According to HSE06, P(O) (next to 3 Al and 1 Mg) in Mg2GaAl3O8 (magnesium gallium aluminum oxide) in R3m, no. 160 (1 of 32 replaced) (remark: doubtful: it includes the strain energy of another functional's geometry) has a substitution energy of 9.2 eV.

At the r2SCAN level, Si(Ga) (site 2 of 3) in InGa3Sb4 (indium gallium antimonide) in Pm, no. 6 (1 of 12 replaced) (remark: doubtful) shows a substitution energy of 1.4 eV.

At the LDA level, P(S) (site 4 of 5) in Zn6Hg2S5Se3 in P3m1, no. 156 (1 of 15 replaced) (remark: doubtful: it includes the strain energy of another functional's geometry) shows a substitution energy of 2.4 eV.

According to MACE-MPA-0 (machine-learned potential), Al substituting for Zn (site 3 of 3) in CaZn11 in I41/amd (1 in 22) has a substitution energy of 0.1 eV.

At the SevenNet-0 (machine-learned potential) level, Gd(Y) in YTaN2 (yttrium tantalum nitride) in P6_3/mmc, no. 194 (1 of 8 replaced) shows a substitution energy of 0.2 eV.

At the PET-OMat-S (machine-learned potential) level, Ir(Co) in intermetallic Co2FeAl in Fm-3m, no. 225 (1 of 16 replaced) shows a substitution energy of -0.2 eV.

At the r2SCAN+SOC level, Sn substituting for Ge (site 2 of 3) in IrGe4 in P3121 (1 in 24) (remark: doubtful: it includes the strain energy of another functional's geometry) shows a substitution energy of 0.2 eV.

At the PBEsol level, Sb(Si) (site 1 of 4) in SiO2 (silicon dioxide) in P1, no. 1 (1 of 16 replaced) shows a substitution energy of 6.2 eV.

At the HSE06 level, P(Te) in Bi2Ba5OTe in P4/mmm, no. 123 (1 of 4 replaced) (remark: doubtful: it includes the strain energy of another functional's geometry) shows a substitution energy of 2.4 eV.

According to PET-OMAD-S (machine-learned potential), Sn(Si) (next to 1 C) in GeSi6C in Amm2, no. 38 (1 of 24 replaced) has a substitution energy of 0.8 eV.

According to r2SCAN, Ba(Sr) (8-fold site) in Sr3SiO5 (tristrontium silicate) in I4/mcm, no. 140 (1 of 12 replaced) has a substitution energy of 0.6 eV.

According to r2SCAN, Be(Sn) in SnS2 (tin(IV) sulfide) in I4_1/amd, no. 141 (1 of 8 replaced) has a substitution energy of 1.8 eV.